compound & symmetry & case & theory & remark & result \\
\hline
gas-phase reaction SiCl3(OiPr) → SiCl3(OH) + propene & - & - & CCSD(T)//PBE0-D3(BJ) & not checked against measurements & Δ‡H at 298 K (one step) 229.9 kJ/mol \\
F_O defect in a-In-Zn-O (In/Zn = 1/1) & - & at an O site originally bonded to Zn at 1.96 Å, In at 2.09 Å, In at 2.14 Å, Zn at 2.22 Å & HSE06 (relaxed in HSE06) & a learned potential made the glass; not checked against measurements; one site in one model; includes a lasting rearrangement of the glass & (+1/−1) thermodynamic transition level below the conduction band edge -1.24 eV \\
wurtzite AlN & - & interstitial C atom (C_i), charge 0, spin 1, about Cs symmetry, nucleus: Al with 4 N at 1.81 to 1.87 Å, 2.81 Å from the atom with the most spin & DFT-HSE06 & the ground state is unsure & e²qQ/h of ²⁷Al 6.46 MHz; asymmetry parameter η 0.51; local spin population from Voronoi analysis 0.042 electrons; atomic s spin population ρs (PAW sphere) 0.009 electrons; atomic p spin population ρp (PAW sphere) 0.016 electrons; d contribution to the site's PAW-sphere spin magnetisation 0.012 electrons \\
clean CoSi2(111) with the surface stacking sequence Si/Co/Si & - & Cl atom (bonded to Si and Co of the surface) of adsorbed atomic Cl, coverage 0.91 per nm² & PBEsol ΔSCF on r²SCAN+rVV10 geometries & its lab check passed, but had no case like this & Cl 2p3/2 XPS peak position on a Fermi-referenced binding-energy scale calibrated with one measured line 198.87 eV \\
Cu2O(100) with 5.6 bridging OH per nm² (a model of copper's native oxide) & - & reaction O-H* + Hf(NMe2)4 → O-Hf(NMe2)3* + HNMe2 (Hf(NMe2)4 = tetrakis(dimethylamido)hafnium) at a full inhibitor layer of acetylacetone (enol) (bound by Hacac + OH* → C5H7O2* + H2O; 2.8 per nm²), 1.43 nm² cell & HSE06-D3(BJ)//r²SCAN+rVV10 & not checked against measurements & energy of the transition state with respect to the separated reactants 1.86 eV; transition-state energy relative to the adsorbed state 2.51 eV; ΔE, separated reactants → adsorbed products 1.14 eV; reaction energy including product desorption, relative to the separated reactants 0.91 eV \\
H-terminated Si(100)-(2×1), one H per surface dimer atom & - & reaction Si-H* + Ru(EtCp)(dmpd) → Si-Ru(EtCp)* + Hdmpd (Ru(EtCp)(dmpd) = (2,4-dimethylpentadienyl)(ethylcyclopentadienyl)ruthenium), 1.18 nm² cell, gas at 10 Pa & transition-state theory on r²SCAN+rVV10 & not checked against measurements & Arrhenius activation energy for product desorption into the gas phase at 250 °C 1.62 eV; base-10 logarithm of the Arrhenius A factor for release of the gaseous product from the surface, in s⁻¹, at 250 °C 19.8; lg(k_des/s⁻¹) for gaseous product desorption, T = 250 °C 4.2 \\
bond scission in SiF2N(CH3)2* giving N(CH3)2* and SiF2* on C49-TiSi2(021) terminated by Si atoms (lattice constants a < c < b) & - & - & rev-vdW-DF2 & not checked against measurements & reaction energy E_rxn, non-interacting separate adsorbates -0.22 eV \\
rhombohedral LaAlO3 & R-3c & vacancy of Al next to a vacancy of O, in its lowest form at each charge & DFT-HSE06 & rough, as the host's stress is far from linear; the supercell may bias an open shell's anisotropy; not checked against measurements & sensitivity of the defect formation energy to biaxial tensile strain in the (001) plane, charge state -2, electron chemical potential at the VBM -94 meV/%; lowest slope of formation energy vs. tensile strain among defect orientations, uniaxial stress along [100], charge -2, Fermi level at the valence band maximum -82 meV/%; upper limit over orientations of the formation energy vs. tensile strain slope, uniaxial stress along [100], charge -2, Fermi energy at the valence band edge 12 meV/% \\
vacuum-separated HfO2 (010) slab containing 6 cation planes and constructed from the non-centrosymmetric orthorhombic structure (space group Pca2_1) & - & polar axis c, 2×1 cell, bare & r²SCAN on r²SCAN+rVV10 geometries & not checked against measurements & surface energy (mean of both faces) 1.90 J/m^2; E_rel (reference: bulk monoclinic P21/c) 582.6 meV per cation; relative energy of the parent bulk polymorph, referenced to bulk monoclinic P21/c 61.7 meV per cation; absolute vacuum-level difference between the two surfaces 0.03 eV \\
bare Rh(111) slab & - & C atom (in C6H18N3Sn; bonded to 3 H and N; one of 6 alike) of reacted Sn(NMe2)4 (split into C6H18N3Sn (on Rh) and C2H6N (on Rh)), coverage 1.01 per nm² & PBEsol ΔSCF on r²SCAN+rVV10 geometries & its lab check passed, but had no case like this; other products may be lower & C 1s XPS peak position on a Fermi-referenced binding-energy scale calibrated with one measured line 285.07 eV \\
CH3Cl adsorbed on Si-terminated ZrSi2(021) (axes c < a < b) & - & - & rev-vdW-DF2 & - & shortest adsorbate-to-substrate Cl–Zr bond distance 2.78 angstrom; C-H bond length of the adsorbed species 1.09 angstrom; C-Cl bond length of the adsorbed species 1.83 angstrom \\
SiCl3 adsorbed on the N-precovered (7.3 nm⁻²), Si-terminated (112) surface of tetragonal MoSi2 & - & 1.24 nm² cell & rev-vdW-DF2 & the surface itself rearranges; the layer rearranges into a lower form than its reference; may include a further rebuilding of the surface & net Bader charge of the adsorbate -0.24 e; ΔΦ (after minus before adsorption) 0.25 eV; highest harmonic vibrational frequency of the adsorbate 546 cm⁻¹ \\
the gas-phase reaction SeH(NEt2) → Se + HNEt2 & - & - & ωB97M-V//PBE0-D3(BJ) & not checked against measurements; the products need a change of spin & Δ‡H at 298 K (one step) 139.1 kJ/mol; single-step Gibbs free energy barrier at 298 K and 1 bar 139 kJ/mol; single-step Gibbs free energy barrier at 500 K and 1 bar 139 kJ/mol; single-step Gibbs free energy barrier at 700 K and 1 bar 139 kJ/mol \\
bare Ru(0001) & - & reaction HfCp(OMe)3 → Hf(C5H5)(OMe)2* + OMe* (HfCp(OMe)3 = (cyclopentadienyl)trimethoxohafnium) at a full inhibitor layer of acetic acid (bound by AcOH → C2H3O2* + ½ H2; 7.6 per nm²), less one molecule per cell,, 1.57 nm² cell & r²SCAN+rVV10 & not checked against measurements; a product has no bond to the surface, and might desorb; the inhibitors move aside, over an unknown barrier & ΔE, separated reactants → adsorbed products -0.43 eV \\
low-density a-InGaZnO4 model with ρ = 5.53 g·cm⁻³ & - & O atom (bonded to 1 In, 2 Ga and 1 Zn; to 1 In, 1 Ga and 1 Zn without the defect; 3.44 Å from the defect) at interstitial H (charge -1; as a hydroxyl; nearest metals In at 2.6 Å, Ga at 2.6 Å, Ga at 3.1 Å, In at 3.3 Å and Ga at 3.4 Å) & LAK on r²SCAN geometries & such values missed their lab check; a learned potential made the glass; metals trap two of the electrons, and in HSE06 such forms are almost never as stable as charge +1 & ¹⁷O NMR quadrupolar coupling parameter C_Q 2.33 MHz \\
a-GaZnO (Ga:Zn = 1:2) & - & O atom (neighbours Ga at 1.87 Å (which has 4 O), Zn at 1.97 Å (4 O), Zn at 2.00 Å (4 O), Zn at 2.17 Å (4 O)), defect-free, quenched sample 1 & r²SCAN ΔSCF & not checked against measurements; a learned potential made the glass & EB(O 1s) − ⟨EB(O 1s, defect-free film)⟩ 0.54 eV \\
gas-phase formation of MoH(O)Cl2 and SiCl(CH3)3 from MoOCl3 and SiH(CH3)3 via ligand exchange & - & - & CCSD(T)//ωB97X-D3(BJ) & not checked against measurements & reaction enthalpy ΔHr (298 K) -28.4 kJ/mol \\
P21/c HfO2 with 6.25% of the cations replaced by Y, charge-balanced by O vacancies at 1.56% site concentration & - & clamped to the polar phase's (001) plane at +2% biaxial strain, in its own lowest orientation, one quasi-random Hf30Y2O63 cell & r²SCAN+rVV10 & - & Born effective charge Z* of Y (average) 3.91 e; Born effective charge Z* of Hf (average) 5.10 e; Born effective charge Z* of O (average) -2.56 e \\
clean (100)-oriented TiN surface & - & reaction WF6 → WF5* + F* at a full inhibitor layer of aniline (bound by aniline → C6H6N* + ½ H2; 4.5 per nm²), less one molecule per cell,, 1.78 nm² cell & rev-vdW-DF2//r²SCAN+rVV10 & not checked against measurements; the top may be a constrained point on the way into the layer & energy of the transition state with respect to the separated reactants -0.33 eV; shift of the transition-state energy by the inhibitor, inhibited less uninhibited surface, each at its best site 2.03 eV \\
monoclinic (P21/c) HfO2 with Nb on 6.25% of the cation sites and N on 3.12% of the anion sites & - & stress-free, one quasi-random Hf30Nb2O62N2 cell & DFT-r2SCAN & not checked against measurements & energy relative to the polar orthorhombic Pca2_1 phase -69.6 meV per formula unit \\
clean (110) surface of W & - & reaction SiMe3* → SiMe2* + Me* (further dissociation; following SiMe3(NMe2) → SiMe3* + NMe2*; the grafted Si is bonded to three W of the surface), 1.13 nm² cell & r²SCAN+rVV10 & - & ΔE_ZPE of activation -0.02 eV; zero-point correction to ΔE_rxn -0.03 eV \\
rock-salt YS & Fm-3m, No. 225 & r2SCAN structure & LAK + Boltzmann transport with a constant mean free path & not checked against measurements & Δρ⊥/ρ0 (orbital, averaged over three axes, Bλ = 100 T·nm) 0.54 %; Δρ⊥/ρ0 (orbital, averaged over three axes, Bλ = 1000 T·nm) 10 %; orbital Δρ/ρ (B ∥ I, three-axis average, Bℓ = 100 T nm) 0.32 %; orbital Δρ/ρ (B ∥ I, three-axis average, Bℓ = 1000 T nm) 2.8 % \\
Cu2ScAl & Fm-3m & r2SCAN structure & PBEsol + Boltzmann transport with a constant mean free path & the same calculation in r2SCAN missed its lab check & ordinary Hall effect (OHE) coefficient at 295 K (weak field, negative for electrons) 2.65 ×10⁻¹⁰ m³/C \\
gaseous ScCl3(PH3) & - & name: trichloro(phosphine)scandium & ωB97X-D3(BJ) & - & stockholder (Hirshfeld) charge on Sc 0.46 e; Hirshfeld charge on each Cl atom -0.26 e; net charge on coordinated phosphine from Hirshfeld population analysis 0.32 e \\